formula	symmetry	functional	result
hexagonal Pb3 Sn1 Zr5	P6₃/mcm, No. 193	r²SCAN	ρλ figure of merit along the worst transport axis 33.6 ×10⁻¹⁶ Ω m²
cubic Co8 Ir1 S8	Fm3̄m, No. 225	r²SCAN	magnetic moment 0.00 Bohr magnetons per atom
hexagonal Al1 La6 Sb2	P6̄2m, No. 189	r²SCAN+rVV10	La–Al nearest-neighbor distance 3.15 angstrom; La–Sb nearest-neighbor distance 3.32 angstrom
triclinic C₃₂H₃₄N₄O₆	P1̄, No. 2	r²SCAN+rVV10	mean C Bader volume 9.5 Å^3; mean H Bader volume 5.9 Å^3; mean O Bader volume 16.6 Å^3; mean N Bader volume 15.5 Å^3